According to LAK on r2SCAN geometries, Ge-substituted AlAs (F-43m, 1.56% Ge occupancy on the As site, 3.4×10²⁰ cm⁻³) (periodic dopants in charge state q = 0, undoped lattice parameters from r2SCAN, w/o SOC) (remark: not checked against measurements; its carriers are neither clearly free nor bound; the valence band edge is ill-defined) has a mean energy of the minority-spin Ge p level in the valence band (above the valence band edge) of -0.140 eV, a bottom of the minority-spin Ge p level in the valence band (above the valence band edge) of -0.22 eV, a top of the minority-spin Ge p level in the valence band (above the valence band edge) of -0.060 eV, a filling of the minority-spin Ge p level in the valence band of 100 % and a share on Ge of the minority-spin Ge p level in the valence band of 28 %.